Calculated properties

crystal, case, method, remark, highest Hirshfeld spin population on one methylcyclopentadienyl ligand, sum of Hirshfeld atomic spin populations over the methyl ligand, Hirshfeld spin population on the methoxo ligand
gaseous Hf(MeCp)2Me(OMe)⁻, "doublet, anion of: methoxo(methyl)bis(methylcyclopentadienyl)hafnium", ωB97X-D3(BJ), more diffuse functions might bind the anion more; the ion is at best metastable, 0.23, 0.04, 0.05